Computed values

| Compound | Space group | Theory | Result |
|---|---|---|---|
| orthorhombic NiNbF8 | Cmmm | r²SCAN+U+rVV10 | layer exfoliation energy 27.5 meV/Å² |
| AuNbSe4 | C2/m | r²SCAN+rVV10 | volume per atom 23.5 Å³ per atom |